Q: What does PET-OMat-S+D3(BJ) (machine-learned potential) give for Sb2Se2Te [R3m] (-3% uniaxial strain along [0001], other dimensions held) (remark: without LO-TO splitting)?
A: The highest phonon wavenumber at q = 0 (without LO–TO splitting) is 189 cm^-1.